Calculated properties

a-InGaZnO₄, 15 O atoms (those within 4 Å of the defect) at an O vacancy holding one H (charge +1; as H on metal; the missing O was bonded to 1 In, 1 Ga and 2 Zn; nearest metals Ga at 1.9 Å, In at 2.3 Å, Zn at 2.6 Å, Zn at 3.1 Å and In at 3.6 Å) by DFT (r2SCAN) (remark: not checked against measurements; a learned potential made the glass; includes a lasting rearrangement of the glass; without the cell's charged background, about 0.2 eV higher per unit of positive charge) → mean initial-state O 1s binding-energy shift (relative to the same atoms without the defect) -0.05 eV